PW91 predicts that GeSi2O6 (C2) (-2.4% uniaxial strain along [001], other dimensions held) has a CBM effective mass of 0.57 m_0. GFN1-xTB (tight binding) predicts that a two-dimensional (2D) nanosheet of ordered W0.5Mo0.5S1.75Se0.25 (+2% biaxial strain in its plane) has a CBM effective mass of 0.46 m_0. LDA predicts that cadmoindite (cadmium thioindate) has a CBM effective mass of 0.11 m_0. As measured, it has an electron mass of 0.3 m_e (density-of-states, Seebeck effect). revPBE gives orthorhombic tridymite (silicon(IV) oxide) (C2221, No. 20) (+1.5% uniaxial strain along [010]) a CBM effective mass of 0.56 m_0. Measurements on SiO2 (amorphous) find an electron mass of 0.5 m_e (film, tunnelling effective mass, thermally grown thin oxide, Fowler-Nordheim tunnelling). PBEsol gives ordered ZnS0.5Se0.5 (P3m1, No. 156) (-1.6% biaxial strain in the (0001) plane) a CBM effective mass of 0.13 m_0. PBE gives Sr2MgB2O6 (C2/m, No. 12) (+1.5% biaxial strain in the (010) plane, other dimensions held) a CBM effective mass of 0.46 m_0. r2SCAN gives ordered BaZr0.5Ti0.5O3 (P4/mmm, No. 123) (+3% uniaxial strain along [110], other dimensions held) (remark: doubtful) a CBM effective mass of 0.78 m_0. r2SCAN predicts that ordered Cd0.25Zn0.75S (Amm2, No. 38) has a CBM effective mass of 0.18 m_0. r2SCAN+rVV10 predicts that NaAuC2N2 (R-3, No. 148) (at 7.5 GPa) has a CBM effective mass of 0.06 m_0. WC gives Y2GeSiO7 (Cm, No. 8) (+1% biaxial strain in the (001) plane) a CBM effective mass of 0.47 m_0. PBEsol gives InGaS3 (C2/m, No. 12) (-0.5% biaxial strain in the (001) plane) a CBM effective mass of 0.12 m_0. r2SCAN gives Cs2CdSeSO6 (R3m) (at 3 GPa) a CBM effective mass of 0.69 m_0.